Simulation summary

GaCr5Se8 in No. 216 was studied in r2SCAN meta-GGA, where its Ga-4s N(E_F) per eV per Ga atom equals 0.012, its Ga-4p N(E_F) per eV per Ga atom equals 0.005, its Cr-3d N(E_F) per eV per Cr atom equals 0.073 and its Se-4p N(E_F) per eV per Se atom equals 0.029.
PdAsSe3 in No. 11 was studied in r2SCAN+rVV10, where its Pd-4d N(E_F) per eV per Pd atom equals 0.95, its As-4s N(E_F) per eV per As atom equals 0.11, its As-4p N(E_F) per eV per As atom equals 0.30 and its Se-4p N(E_F) per eV per Se atom equals 0.71.
Within r2SCAN meta-GGA, Y5Rh5Ga in Cmcm is found to have an Y-4d N(E_F) per eV per Y atom of 0.52, a Rh-4d N(E_F) per eV per Rh atom of 0.31, a Ga-4s N(E_F) per eV per Ga atom of 0.048 and a Ga-4p N(E_F) per eV per Ga atom of 0.35.
Within r2SCAN meta-GGA, Y2ScRh4Ge3 in No. 115 is found to have an Y-4d N(E_F) per eV per Y atom of 0.63, a Sc-3d N(E_F) per eV per Sc atom of 0.60, a Rh-4d N(E_F) per eV per Rh atom of 0.36, a Ge-4s N(E_F) per eV per Ge atom of 0.035 and a Ge-4p N(E_F) per eV per Ge atom of 0.38.
Within r2SCAN meta-GGA, BaZn2Sn2 in No. 129 is found to have a Ba-5d N(E_F) per eV per Ba atom of 0.18, a Zn-3d N(E_F) per eV per Zn atom of 0.008, a Sn-5s N(E_F) per eV per Sn atom of 0.042 and a Sn-5p N(E_F) per eV per Sn atom of 0.38.
Within r2SCAN meta-GGA, Sc6MnNi5 in No. 51 is found to have a Sc-3d N(E_F) per eV per Sc atom of 0.54, a Mn-3d N(E_F) per eV per Mn atom of 0.42 and a Ni-3d N(E_F) per eV per Ni atom of 0.41.
Within r2SCAN meta-GGA, ZrPt4Al3 in No. 166 is found to have a Zr-4d N(E_F) per eV per Zr atom of 0.79, a Pt-5d N(E_F) per eV per Pt atom of 0.20 and an Al-3p N(E_F) per eV per Al atom of 0.17.
Ti5Ta2Al2 in No. 12 was studied in r2SCAN meta-GGA, where its Ti-3d N(E_F) per eV per Ti atom equals 0.83, its Ta-5d N(E_F) per eV per Ta atom equals 0.59 and its Al-3p N(E_F) per eV per Al atom equals 0.30.
IrPd4Pt4 in I4/mmm was studied in r2SCAN meta-GGA, where its Ir-5d N(E_F) per eV per Ir atom equals 2.24, its Pd-4d N(E_F) per eV per Pd atom equals 1.11 and its Pt-5d N(E_F) per eV per Pt atom equals 1.29.
Within r2SCAN meta-GGA, Mg2Pt3Zn4 in No. 12 is found to have a Pt-5d N(E_F) per eV per Pt atom of 0.20 and a Zn-3d N(E_F) per eV per Zn atom of 0.006.
Ti4Sb2AsP in No. 164 was studied in r2SCAN meta-GGA, where its Ti-3d N(E_F) per eV per Ti atom equals 0.66, its Sb-5s N(E_F) per eV per Sb atom equals 0.006, its Sb-5p N(E_F) per eV per Sb atom equals 0.046, its As-4s N(E_F) per eV per As atom equals 0.00, its As-4p N(E_F) per eV per As atom equals 0.024 and its P-3p N(E_F) per eV per P atom equals 0.023.
La2Pt3Al5 in No. 36 was studied in r2SCAN meta-GGA, where its La-5d N(E_F) per eV per La atom equals 0.75, its La-4f N(E_F) per eV per La atom equals 0.10, its Pt-5d N(E_F) per eV per Pt atom equals 0.20 and its Al-3p N(E_F) per eV per Al atom equals 0.46.